crystal  symmetry  system  theory  E$_{b}$ of one added Au atom [eV]  effective volume of one added gold atom [Å3]  change in total magnetization of the cell upon insertion of one Au atom [μB]
Ba6 Fe4 La2 O15  Cc, No. 9  Au at an interstitial site ($\mathrm{Au_{i}}$)  r²SCAN+U  -2.84  25.9  -1